Calculated properties

diamond cubic Si, Au–Te complex (AuSi–TeSi), in its lowest form at each charge | HSE06 hybrid DFT | relaxation volume (charge 0) 16.2 Å³ | slope of the formation energy with tensile biaxial strain in the (001) plane (charge 0, minimum over orientations) -166 meV/% | slope of the formation energy with tensile biaxial strain in the (001) plane (charge 0, maximum over orientations) -103 meV/% | slope of the formation energy with tensile strain under uniaxial stress along [110] (charge 0, minimum over orientations) -104 meV/% | slope of the formation energy with tensile strain under uniaxial stress along [110] (charge 0, maximum over orientations) -23 meV/%
ZB GaAs, Cu–Ga complex (CuGa–GaAs), in its lowest form at each charge | HSEsol (remark: the spin is unsure) | relaxation volume (charge 0) 1.8 Å³ | slope of the formation energy with tensile biaxial strain in the (001) plane (charge 0, minimum over orientations) -38 meV/% | slope of the formation energy with tensile biaxial strain in the (001) plane (charge 0, maximum over orientations) 4 meV/% | slope of the formation energy with tensile strain under uniaxial stress along [110] (charge 0, minimum over orientations) -86 meV/% | slope of the formation energy with tensile strain under uniaxial stress along [110] (charge 0, maximum over orientations) 49 meV/%
rutile GeO2, Cu at an interstitial site (Cu_{i}), in the lowest form on its migration path | GGA-PBEsol (remark: a rival form or path lies close; not checked against measurements) | relaxation volume (charge +1, Fermi level at the valence band top) 13.8 Å³ | relaxation volume (charge +1, Fermi level at the conduction band bottom) 22.0 Å³
Ni2Al3 (P-3m1), C at a vacancy of Ni near Ni on Al's site, replacing one 2d Al atom | r2SCAN meta-GGA (remark: another form has nearly the same energy) | relaxation volume (180-site supercell) -5.8 Å³ | distance from the defect atom to the nearest Ni atom 1.78 Å | Bader charge of the C defect atom -1.99 e
alpha-Al2O3 (R-3c), Sc on Al's site, in its lowest form at each charge | DD-r²SCAN (remark: not checked against measurements) | relaxation volume (charge 0) 7.8 Å³ | slope of the formation energy with tensile biaxial strain in the (001) plane (charge 0) -240 meV/% | slope of the formation energy with tensile strain under uniaxial stress along [100] (charge 0) -85 meV/%
cubic Y2O3, Hf–H complex (Hf_{Y}–H_{i}), in its lowest form at each charge | r2SCAN meta-GGA (remark: not checked against measurements) | relaxation volume (charge 0) -5.2 Å³ | slope of the formation energy with tensile biaxial strain in the (001) plane (charge 0, minimum over orientations) 39 meV/% | slope of the formation energy with tensile biaxial strain in the (001) plane (charge 0, maximum over orientations) 55 meV/% | slope of the formation energy with tensile strain under uniaxial stress along [110] (charge 0, minimum over orientations) -1 meV/% | slope of the formation energy with tensile strain under uniaxial stress along [110] (charge 0, maximum over orientations) 41 meV/%
monoclinic HfO2, La–Li complex (La_{Hf}–Li_{i}), in its lowest form at each charge | HSE06 hybrid DFT (remark: not checked against measurements) | relaxation volume (charge +1, Fermi level at the valence band top) 20.0 Å³ | relaxation volume (charge +1, Fermi level at the conduction band bottom) 20.1 Å³
3C-SiC (F-43m, #216), As–vacancy complex (AsSi–VSi), in the lowest form on its migration path | GGA-PBEsol (remark: a rival form or path lies close; not checked against measurements) | relaxation volume (charge 0) -6.5 Å³
alpha-quartz SiO2 (P3_221, #154), Mg–F complex (Mg_{Si}–F_{i}), in its lowest form at each charge | DD-r²SCAN (remark: not checked against measurements) | relaxation volume (charge -2, Fermi level at the valence band top) 23.0 Å³ | relaxation volume (charge -2, Fermi level at the conduction band bottom) -18.3 Å³
sphalerite (ZnS), vanadium atom occupying a Zn lattice site, in its lowest form at each charge | DD-r²SCAN (remark: not checked against measurements) | relaxation volume (charge +1, Fermi level at the valence band top) 5.6 Å³ | relaxation volume (charge +1, Fermi level at the conduction band bottom) 15.5 Å³ | slope of the formation energy with tensile biaxial strain in the (001) plane (charge +1, Fermi level at the valence band top) -22 meV/% | slope of the formation energy with tensile strain under uniaxial stress along [110] (charge +1, Fermi level at the valence band top) -11 meV/%
BP (F-43m, #216), Ga replacing B at the coherent twin interface with (111) twin plane, a rotation twin, charge 0 | r²SCAN (VASP) | relaxation volume (far from the fault) 14.6 Å³
rhombohedral perovskite LaAlO3, Ga at an interstitial site (Ga_{i}), in the lowest form on its migration path | r2SCAN meta-GGA (remark: rough, as the host's stress is far from linear; a rival form or path lies close; not checked against measurements) | relaxation volume (charge +1, Fermi level at the valence band top) 22.8 Å³ | relaxation volume (charge +1, Fermi level at the conduction band bottom) 21.9 Å³
hexagonal GaN, Sc–vacancy complex (ScGa–VGa), in its lowest form at each charge | r2SCAN meta-GGA (remark: the spin is unsure; not checked against measurements) | relaxation volume (charge 0) 7.9 Å³ | slope of the formation energy with tensile biaxial strain in the (001) plane (charge 0) -206 meV/% | slope of the formation energy with tensile strain under uniaxial stress along [100] (charge 0, minimum over orientations) -70 meV/% | slope of the formation energy with tensile strain under uniaxial stress along [100] (charge 0, maximum over orientations) -69 meV/%
C (Fd-3m), interstitial Mo, in the lowest form on its migration path | HSE06 hybrid DFT (remark: the same calculation in r2SCAN missed its lab check) | relaxation volume (charge 0) 22.3 Å³
Cu2O (Pn-3m), Cl on O's site next to Mg on Cu's site, in its lowest form at each charge | HSE06 hybrid DFT (remark: not checked against measurements) | relaxation volume (charge -1, Fermi level at the valence band top) -3.3 Å³ | relaxation volume (charge -1, Fermi level at the conduction band bottom) -7.1 Å³
monoclinic ZrO2 (P21/c), F on O's site next to Sr on Zr's site, in its lowest form at each charge | HSE06 hybrid DFT (remark: not checked against measurements) | relaxation volume (charge -1, Fermi level at the valence band top) 12.6 Å³ | relaxation volume (charge -1, Fermi level at the conduction band bottom) 13.2 Å³ | slope of the formation energy with tensile biaxial strain in the (001) plane (charge -1, Fermi level at the valence band top) -241 meV/% | slope of the formation energy with tensile strain under uniaxial stress along [100] (charge -1, Fermi level at the valence band top) -113 meV/%
zinc-blende SiGe (F-43m), Au on Si's site, an ordered alloy, in its lowest form at each charge | DD-r²SCAN (remark: the spin is unsure; not checked against measurements) | relaxation volume (charge -1, Fermi level at the valence band top) 5.0 Å³ | relaxation volume (charge -1, Fermi level at the conduction band bottom) 7.7 Å³ | slope of the formation energy with tensile biaxial strain in the (001) plane (charge -1, Fermi level at the valence band top, minimum over orientations) -187 meV/% | slope of the formation energy with tensile biaxial strain in the (001) plane (charge -1, Fermi level at the valence band top, maximum over orientations) 40 meV/% | slope of the formation energy with tensile strain under uniaxial stress along [110] (charge -1, Fermi level at the valence band top, minimum over orientations) -90 meV/% | slope of the formation energy with tensile strain under uniaxial stress along [110] (charge -1, Fermi level at the valence band top, maximum over orientations) 19 meV/%
wurtzite AlN (P63mc), O on N's site next to S on N's site, in its lowest form at each charge | HSE06 hybrid DFT (remark: not checked against measurements) | relaxation volume (charge 0) 16.8 Å³ | slope of the formation energy with tensile biaxial strain in the (001) plane (charge 0) -299 meV/% | slope of the formation energy with tensile strain under uniaxial stress along [100] (charge 0, minimum over orientations) -161 meV/% | slope of the formation energy with tensile strain under uniaxial stress along [100] (charge 0, maximum over orientations) -61 meV/%
body-centered cubic Ta, Zr–vacancy complex (ZrTa–VTa), in the lowest form on its migration path | RPBE (remark: the same calculation in PBEsol missed its lab check) | relaxation volume -4.3 Å³
Ti2AlN (P63/mmc), interstitial Cl, most stable site, Cl next to 2 Ti and 3 Al | r2SCAN meta-GGA (remark: rough, from a coarse k-mesh) | relaxation volume 13.4 Å³
wurtzite ZnO (P63mc), In on Zn's site next to a vacancy of Zn, in its lowest form at each charge | HSEsol (remark: not checked against measurements) | relaxation volume (charge 0) 6.2 Å³ | slope of the formation energy with tensile biaxial strain in the (001) plane (charge 0) -138 meV/% | slope of the formation energy with tensile strain under uniaxial stress along [100] (charge 0, minimum over orientations) -42 meV/% | slope of the formation energy with tensile strain under uniaxial stress along [100] (charge 0, maximum over orientations) -33 meV/%
beta-Si3N4, C–Ge complex (CN–GeSi), in its lowest form at each charge | HSE06 hybrid DFT (remark: not checked against measurements) | relaxation volume (charge 0) 7.9 Å³
β-Ga2O3 (C2/m), Hf on Ga's site next to Li on Ga's site, in its lowest form at each charge | HSE06 hybrid DFT (remark: not checked against measurements) | relaxation volume (charge -1, Fermi level at the valence band top) 10.6 Å³ | relaxation volume (charge -1, Fermi level at the conduction band bottom) 3.2 Å³ | slope of the formation energy with tensile biaxial strain in the (001) plane (charge -1, Fermi level at the valence band top) -148 meV/% | slope of the formation energy with tensile strain under uniaxial stress along [100] (charge -1, Fermi level at the valence band top) -40 meV/%
Mo2C (Pbcn, #60), Cl interstitial migration, at the highest saddle for diffusion along [001], Cl next to 6 Mo and 4 C | r2SCAN meta-GGA (remark: rough, from a coarse k-mesh) | relaxation volume 16.2 Å³
ZnTe (F-43m), Ti on Zn's site, in its lowest form at each charge | HSE06 hybrid DFT (remark: not checked against measurements) | relaxation volume (charge 0) 11.1 Å³ | slope of the formation energy with tensile biaxial strain in the (001) plane (charge 0) -30 meV/% | slope of the formation energy with tensile strain under uniaxial stress along [110] (charge 0) -15 meV/%
zinc-blende ZnSe (F-43m), Cu on Zn's site, in its lowest form at each charge | r2SCAN meta-GGA (remark: not checked against measurements) | relaxation volume (charge -1, Fermi level at the valence band top) -5.4 Å³ | relaxation volume (charge -1, Fermi level at the conduction band bottom) -15.9 Å³ | slope of the formation energy with tensile biaxial strain in the (001) plane (charge -1, Fermi level at the valence band top) 18 meV/% | slope of the formation energy with tensile strain under uniaxial stress along [110] (charge -1, Fermi level at the valence band top) 9 meV/%
RhSi (Pnma, #62), Cl bound to the Si vacancy, Cl next to 6 Rh and 2 Si | r2SCAN meta-GGA (remark: rough, from a coarse k-mesh) | relaxation volume 5.8 Å³
C-type Sc2O3, As at an interstitial site (As_{i}), in the lowest form on its migration path | r2SCAN meta-GGA (remark: not checked against measurements) | relaxation volume (charge -1, Fermi level at the valence band top) 20.3 Å³ | relaxation volume (charge -1, Fermi level at the conduction band bottom) 19.0 Å³
TiTaN2 (I41/amd), H migration by the interstitial mechanism, at the highest saddle for diffusion in three dimensions, H next to 1 Ti and 1 Ta and 2 N | r2SCAN meta-GGA (remark: the real crystal is probably full of vacancies, unlike this ideal one; rough, from a coarse k-mesh) | relaxation volume 5.5 Å³
WC-type TaN, Zr–vacancy complex (ZrTa–VTa), in the lowest form on its migration path | GGA-PBEsol (remark: a rival form or path lies close; not checked against measurements) | relaxation volume -1.1 Å³
hafnon (HfSiO4), La–Y complex (LaHf–YHf), in its lowest form at each charge | HSEsol (remark: not checked against measurements) | relaxation volume (charge +1, Fermi level at the valence band top) 26.2 Å³ | relaxation volume (charge +1, Fermi level at the conduction band bottom) 29.8 Å³
RuAl (Pm-3m), interstitial I, most stable site, I takes a site of Al and pushes that atom out, I next to 8 Ru and 5 Al, host Al displaced off the lattice sites | r2SCAN meta-GGA (remark: rough, from a coarse k-mesh) | relaxation volume 30.0 Å³